Crystal & System & Functional & Remark & Result \\
\hline
hydroxylated α-cristobalite SiO$_2$(101) (single silanols, 4.9 OH/nm²) & reaction O-SnI3* + H2O → O-SnI2(OH)* + HI (co-reactant's ligand exchange; following O-H* + SnI4 → O-SnI3* + HI; the grafted Sn is bonded to one O of the surface), computational cell spanning 1.63 nm^2 & transition-state theory on rev-vdW-DF2//r2SCAN+rVV10 & r2SCAN+rVV10 missed its lab check on barriers; the products lie above the transition state; the saddle may be that of another motion & log10(r/s⁻¹) per free site from the gas at 1 Torr and 100 °C -4.2; log10(r/s⁻¹) per free site from the gas at 1 Torr and 200 °C -3.3; log10(r/s⁻¹) per free site from the gas at 1 Torr and 300 °C -2.6; log10(r/s⁻¹) per free site from the gas at 1 Torr and 400 °C -2.2; decadic logarithm of the unimolecular rate constant (s⁻¹) for reaction of the adsorbed complex at 100 °C -1.2; decadic logarithm of the unimolecular rate constant (s⁻¹) for reaction of the adsorbed complex at 200 °C 1.5 \\
Ge(111), with one H on each top Ge atom & etch step (*Ge)GeBr3 + H2O(g) → *GeH + GeBr3(OH)(g) (H2O breaking the last Ge-Ge back bond), 1.25 nm² cell & transition-state theory on r2SCAN+rVV10 & this method missed its lab check on barriers; a barrierless path may exist; a lower path may exist & log10(r/s⁻¹) for barrier crossing per vacant site from the gas at 1 Torr and 25 °C -30.7; log10(r/s⁻¹) for barrier crossing per vacant site from the gas at 1 Torr and 250 °C -16.5; log10(r/s⁻¹) for barrier crossing per vacant site from the gas at 1 Torr and 600 °C -8.8; decadic logarithm of the barrier-crossing rate constant in s⁻¹ from the adsorbed state at 25 °C -26.0; decadic logarithm of the barrier-crossing rate constant in s⁻¹ from the adsorbed state at 250 °C -10.3; decadic logarithm of the barrier-crossing rate constant in s⁻¹ from the adsorbed state at 600 °C -2.0 \\